Compound, Symmetry, Case, Method, Remark, Heat of formation [eV/atom], lab value
HfZrC2, Cm, -, r²SCAN+rVV10, doubtful: it includes the strain energy of another functional's geometry, -1.13, -
PbGeC14, Imm2, -, PET-MAD-S 1.6 (machine-learned potential), -, 1.20, -
Li2VBiO6, "R3, no. 146", -, GGA-PBEsol, -, -1.80, -
VMoGeSi3, "Amm2, no. 38", -, PET-OMat-S (machine-learned potential), -, -0.35, -
Mg3SSeTe, "P3m1, no. 156", -, PBE+D3(BJ), doubtful: it includes the strain energy of another functional's geometry, -1.13, -
Ag2YTe2F, Cmmm, -, PET-MAD-S 1.6 (machine-learned potential), -, -1.32, -
Bi2O2S, "R3m, no. 160", -, MACE-MPA-0 (machine-learned potential), doubtful: it includes the strain energy of another functional's geometry, -0.85, -
NaCuNb2O6, "R3, no. 146", -, GGA-PBE, doubtful: it includes the strain energy of another functional's geometry, -2.08, -
ordered PdGe0.5Si0.5, "P2_1/m, no. 11", -, MACE-MPA-0 (machine-learned potential), -, -0.50, -
ordered In0.4Al0.6P0.8As0.2, "R3m, no. 160", -, GGA-PBEsol, -, -0.39, -
BaAg2Se2, "I4/mmm, no. 139", -, LDA, -, -0.93, -
Cu2InAlS4, P-3m1, -, GGA-PBE, -, -0.52, -
CoNiAl4, "P4/nmm, no. 129", -, GGA-PBE, -, -0.37, -
cubic perovskite PbTiO3, -, -, GGA-PBE, -, -2.25, "PbTiO3 (macedonite, P4mm): formation enthalpy = -1198.7 kJ/mol (298.15 K)"
Hf4MnSb, P4/mcc, -, GGA-PBE, -, -0.26, -
TiS2, -, nanosheet, GGA-PBEsol, -, -1.44, -